We ran DFT (PBEsol) on O segregated at the Σ5 (310)[001] symmetric tilt grain boundary in fcc Ir (one segregated atom for every 0.94 nm² of boundary) (remark: the same calculation in r2SCAN missed its lab check) and found that its minimum segregation energy over all sites, relative to a substitutional site in bulk Ir (negative if bound) is -1.58 eV. We ran RPBE on Si at the coincidence interface of Ir(111) with Ti-terminated TiN(111) (one solute atom per 1.02 nm², matched at 16:13 surface cells, rotated by 13.9°, TiN strained by 0.8% and 0.8%) (remark: not checked against measurements; an idealized interface, with no sites tried inside the TiN) and found that its minimum segregation energy over all sites, relative to a substitutional site in bulk Ir (negative if bound) is -0.08 eV. When fluorine at the coherent heterophase boundary joining the (111) plane of iridium to the (0001) plane of ruthenium (on the Ir site 0.2 Å from the interface, 1 solute atom per 0.77 nm², 1:1 surface cell match, 0° rotation, Ru strained by 0.5% and 0.5%) is calculated with r2SCAN meta-GGA (remark: not checked against measurements; an idealized interface, with no sites tried inside the Ru), the ΔE_seg (bulk Ir substitutional reference, negative = exothermic segregation) is -0.43 eV. We ran RPBE on Cl at the coincidence interface of Ir(111) with Ti(0001) (one solute atom per 1.02 nm², matched at 16:13 surface cells, rotated by 13.9°, Ti strained by 2.7% and 2.7%) (remark: not checked against measurements; an idealized interface, with no sites tried inside the Ti; the interface's composition is only metastable; a lower structure may exist; a lower, rearranged form isn't counted) and found that its minimum segregation energy over all sites, relative to a substitutional site in bulk Ir (negative if bound) is -1.90 eV.